{"formula": "P42/nmc tetragonal Hf₀.₅Zr₀.₅O₂:N (3.12% of anion sites) with charge-compensating V_O (1.56% of O sites)", "case": "polar-phase (111) in-plane lattice, ε∥ = +2%, this phase in its lowest-energy epitaxial orientation, single quasirandom Hf₁₆Zr₁₆O₆₁N₂ supercell", "xc": "r2SCAN+rVV10", "remark": "the tetragonal cell is distorted, and is tetragonal only on average", "average effective coordination number of Hf": 6.5, "average bond length of Hf [Å]": 2.134, "average effective coordination number of Zr": 6.4, "average bond length of Zr [Å]": 2.151, "average effective coordination number of O": 3.3, "average bond length of O [Å]": 2.144}
{"formula": "O-deficient nonpolar orthorhombic HfO₂ (Pbcn) with uncompensated vacancies on 3.12% of the O sites", "case": "pseudomorphic to the polar phase's (001) plane biaxially strained by -2%, adopting its own minimum-energy orientation, Hf₃₂O₆₂ cell", "xc": "r2SCAN+rVV10", "average effective coordination number of Hf": 5.6, "average bond length of Hf [Å]": 2.074, "average effective coordination number of O": 2.9, "average bond length of O [Å]": 2.075}
{"formula": "polar orthorhombic (Pca21) Hf0.5Zr0.5O2", "case": "clamped to the polar phase's (011) plane at +3% biaxial strain, in its own lowest orientation, one quasi-random Hf16Zr16O64 cell", "xc": "r2SCAN+rVV10", "average effective coordination number of Hf": 6.5, "average bond length of Hf [Å]": 2.142, "average effective coordination number of Zr": 6.5, "average bond length of Zr [Å]": 2.154, "average effective coordination number of O": 3.3, "average bond length of O [Å]": 2.149}